DFT results

A Zn atom (bonded to 5 O; 3.56 Å from the defect) at interstitial H (charge -1; as a hydroxyl; nearest metals Zn at 2.5 Å, Zn at 2.5 Å, Ga at 2.7 Å, In at 2.9 Å and Ga at 3.0 Å) in amorphous form of InGaZnO₄ was studied in LAK on r2SCAN geometries (remark: such values missed their lab check; a learned potential made the glass; it may ionize in a larger cell; metals trap two of the electrons, and in HSE06 such forms are almost never as stable as charge +1), where its C_Q(⁶⁷Zn) equals -13.2 MHz.
Within DFT (r2SCAN), a Zn atom (bonded to 4 O at 1.91 to 2.22 Å) in amorphous In-Ga-Zn oxide (In:Ga:Zn = 5:1:6) (defect-free, quenched sample 1) (remark: such values missed their lab check; a learned potential made the glass) is found to have a C_Q(⁶⁷Zn) of 27.2 MHz and an asymmetry parameter of the nuclear quadrupole interaction of 0.19.